Simulation summary

the aqueous cleavage of the Si-O bond of Si(CH3)2F-OSiH3 (a cluster model of a low-k organosilicate) by water, 3 further explicit waters, in pure water, associative path by PBE0-D3(BJ)/SMD//B3LYP-D4 (remark: this method missed its lab check; the change with temperature is unreliable) => log10(k_Eyring/s⁻¹) per bond at 80 °C in pure water -2.3, log10(k_Eyring/s⁻¹) per bond at 160 °C in pure water -1.0
acid-promoted hydrolysis of the Si–C linkage in SiF₃–CH₂Si(OH)₃ (model compound for SiC or SiCO) with aqueous H₃O⁺, 3 additional explicit water molecules, 1 M etchant, associative mechanism by PBE0-D3(BJ)/SMD//B3LYP-D4 (remark: this method missed its lab check; the change with temperature is unreliable; probably too high, as the hydronium must stay beside the bond) => lg(k/s⁻¹) per bond from Eyring theory at 80 °C and c(etchant) = 1 mol/L -15.3, lg(k/s⁻¹) per bond from Eyring theory at 160 °C and c(etchant) = 1 mol/L -12.2
H₃PO₄ attack on a Ti(OH)₃-OTi(OH)₃ cluster representing TiO₂ with Ti–O bond rupture in aqueous medium, 4 additional explicit waters, etchant concentration 1 mol/L, via initial coordination of the entering group to the metal by ωB97M-V/C-PCM//B3LYP-D4 (remark: this method missed its lab check; the change with temperature is unreliable; a lower path may exist; the metal has fewer neighbors than in many solids, so may react far more easily than its film; the metal may hold too few waters; ωB97M-V's barriers on metals are below measured ones; forms with a further bridge, which can be much lower, were left out) => lg(k/s⁻¹) per bond from Eyring theory at 80 °C and c(etchant) = 1 mol/L 5.7, lg(k/s⁻¹) per bond from Eyring theory at 160 °C and c(etchant) = 1 mol/L 7.1
oxidation of the Ge–Si bond in GeH(OH)₂-SiH₃ (a cluster model of SiGe) by aqueous H₂O₂ in the presence of HCl, stepwise oxidation mechanism, with 3 additional explicit waters, etchant as a preformed complex at 1 M by LC-ωPBE-D3(BJ)/SMD//B3LYP-D4 (remark: this method missed its lab check; the change with temperature is unreliable; ωB97M-V's barriers for Ge and SiGe are far above those from measured etch rates) => log10 of the Eyring rate constant per bond (s⁻¹) at 80 °C and 1 M preassociated etchant -3.0
Si-C bond-breaking step in wet etching of low-k OSG (modeled by the Si(OH)₃-CH₃ cluster) by aqueous F⁻, no further explicit solvent waters, etchant at 1 M, associative pathway by ωB97M-V/C-PCM//B3LYP-D4 (remark: this method missed its lab check; the change with temperature is unreliable; B3LYP-D4 and ωB97M-V disagree, so the saddle may be misplaced; with so few waters the barrier may be far off) => lg(k/s⁻¹) per bond from Eyring theory at 80 °C and c(etchant) = 1 mol/L -4.0
the aqueous cleavage of the Si-O bond of Si(OH)3-OTi(OH)3 (a cluster model of a silicate of Ti) by H3PO4, 3 further explicit waters, etchant at 1 mol/L, associative path by r²SCAN-D4/SMD//B3LYP-D4 (remark: this method missed its lab check; the change with temperature is unreliable; the metal has fewer neighbors than in many solids, so may react far more easily than its film; the metal may hold too few waters; forms with a further bridge, which can be much lower, were left out) => lg(k/s⁻¹) per bond from Eyring theory at 80 °C and c(etchant) = 1 mol/L 3.3, lg(k/s⁻¹) per bond from Eyring theory at 160 °C and c(etchant) = 1 mol/L 4.6
aqueous-phase reaction of HF and H₃O⁺ with the Si cluster model Si(SiH₃)₃-SiH₃ that breaks the Si–Si bond, 3 additional explicit water molecules, 1 M preassociated etchant, direct pathway without adduct formation by PBE0-D3(BJ)/SMD//B3LYP-D4 (remark: this method missed its lab check; the change with temperature is unreliable) => log10 of the Eyring rate constant per bond (s⁻¹) at 80 °C and 1 M preassociated etchant -15.0
cleavage of the Si-H bond of SiH(GeH₃)₂-H (a cluster model of SiGe) by OH⁻ with N(CH₃)₄⁺ in aqueous solution, 3 more waters included explicitly, 1 mol dm⁻³ etchant with its components already associated, proceeds associatively by PBE0-D3(BJ)/SMD//B3LYP-D4 (remark: this method missed its lab check; the change with temperature is unreliable; rough, as its top isn't a saddle) => log10 of the Eyring rate constant per bond (s⁻¹) at 80 °C and 1 M preassociated etchant 1.5